Computed values

HfTaNb (I4mm) | AM05 | formation energy: 0.1 eV per atom
AlGaSnI6 (R3) | HSE06+D3(BJ) (remark: without LO-TO splitting) | top zone-centre optical mode: 385 cm^-1
CsNbF3 (Pm-3m) | r²SCAN | density ρ: 5.605 g cm⁻³ | mean nearest-neighbour (NN) spacing: 2.369 Å | lattice parameter a: 4.376 Å | average distance from the Nb site to its 6 nearest neighbors: 2.188 Å
Heusler TiFe2Ga | PBEsol (remark: without LO-TO splitting) | top zone-centre optical mode: 285 cm^-1